Computed values

Compound	Case	Method	Remark	Binding energy relative to 2 separated H interstitials 4.1 Å deep in amorphous SiO₂ (positive for binding), with the Fermi level at the a-InGaZnO₄ VBM [eV]	Dissociation energy into 2 separate interstitial H atoms 4.1 Å into amorphous SiO₂ (positive if bound), Fermi level at midgap in amorphous InGaZnO₄ [eV]
Si vacancy containing 2 extra H near the interface of an amorphous SiO₂ film on amorphous InGaZnO₄	distance from interface 1 into the amorphous SiO₂: 1.8 Å	r2SCAN	one site in one model; includes a wider rearrangement of the stack; not checked against measurements	1.93	3.12